Calculated properties

Calculations on a surface Mo atom (bonded to O and 10 Mo, and to C of the adsorbate; 1.1 Å below the adsorbate-free surface's top heavy atom) beside intact adsorbed tricarbonyl(1,3-cyclohexadiene)ruthenium on 0.5 ML O(3-fold hollow)/Mo(110)-(2×1) (surface coverage 0.89 nm⁻²) with RPBE ΔSCF on r²SCAN+rVV10 geometries (remark: its lab check passed, but had no case like this; a bond of the surface opens) yield a BE(Mo 3d5/2) relative to the Fermi edge with single-line experimental calibration of 227.89 eV and a binding energy offset of the molybdenum 3d5/2 photoemission peak from the substrate's own peak of -0.01 eV.